Calculated properties

At the DFT (r2SCAN) level, FeTaF6 (space group P4_2/mcm) shows a magnetic moment of 0.38 μ_B/atom. At the DFT (r2SCAN) level, Li2CoOF3 (space group C2/m) shows a magnetic moment of 0.00 μ_B/atom. At the optB86b-vdW level, V3PdCd8 (space group P4/mmm) (remark: not the ground state) shows a magnetic moment of 0.71 μ_B/atom. At the DFT-PBEsol level, Li2LaNdO4 (space group I-4m2) shows a magnetic moment of 0.38 μ_B/atom. According to DFT-PBEsol, CoAuAg6In4 (space group Cm) has a magnetic moment of 0.09 μ_B/atom. At the SCAN level, MnTaNbO6 (space group P4_2nm) (with the lattice vectors of MgTaNbO6) shows a magnetic moment of 0.56 μ_B/atom. At the DFT-PBEsol level, a 2D sheet of CoC2N2S2 shows a magnetic moment of 0.14 μ_B/atom. According to PBE+U, Fe2MoO6 (space group P4_2/mnm) has a magnetic moment of 0.00 μ_B/atom.